When BaSrSn₂Se₄ (space group No. 10) is calculated with HSE06 hybrid DFT, the theoretical smallest direct gap is 1.607 eV.
We ran optB88-vdW on Ti₄AuZn (space group No. 123) (remark: doubtful: it includes the strain energy of another functional's geometry) and found that its E_form is -0.27 eV atom⁻¹.